DFT results

intermetallic Pd8PtCu2 in C2/m
functional: r²SCAN
volume per atom: 14 Å³/atom

lithium yttrium uranium sulfide (Li2Y2US6) in C2/m
functional: r²SCAN
volume per atom: 23 Å³/atom

SnNb4Se8 in C2/m
functional: r2SCAN+rVV10
volume per atom: 23 Å³/atom

lead indium bromide (Pb5InBr11) in C2/m
functional: r2SCAN+rVV10
volume per atom: 33 Å³/atom

intermetallic CaYMg2Au4 in R-3m
functional: r²SCAN
volume per atom: 21 Å³/atom

platinum bismuth arsenide (Pt6Bi2As) in C2/m
functional: r²SCAN
volume per atom: 19 Å³/atom

intermetallic TiTaCrRu in P4mm
functional: r²SCAN
volume per atom: 15 Å³/atom

NaBaCrF6 in P312
functional: r2SCAN+U
volume per atom: 16 Å³/atom

Cd2OSe in Pnma
functional: r²SCAN
volume per atom: 20 Å³/atom

nickel sulfide (Ni9S8) in Fm-3m
functional: r²SCAN
volume per atom: 15 Å³/atom

intermetallic TiNi2Pd6 in C2/m
functional: r²SCAN
volume per atom: 14 Å³/atom

potassium cerium neptunium nitride (K2CeNpN4) in P2/m
functional: r²SCAN
volume per atom: 17 Å³/atom